DFT results

Task: estimate the r²SCAN result for a sheet of ZrSSe.
Answer: calculated lowest direct bandgap 1.542 eV